Computed values

With HSE, we obtain for Si4GePd3 in R3 (remark: doubtful: it includes the strain energy of another functional's geometry) a formation energy of -0.12 eV/atom.

Calculations on tetragonal Mg₂Sc₂Au₄B in No. 139 with GGA-PBEsol yield a formation energy of -0.37 eV/atom.

Calculations on TlCdFCl2 in P21/m with rVV10 yield a formation energy of -1.54 eV/atom.

Calculations on tetragonal CaSnSe₂ in No. 123 with LDA yield a formation energy of -1.27 eV/atom.